We ran r²SCAN on Al4AuFe3 (space group P4/mmm) and found that its theoretical energy gap is 0.00 eV. When silver zinc iodide (space group I-42m) is calculated with HSE, the theoretical energy gap is 3.18 eV.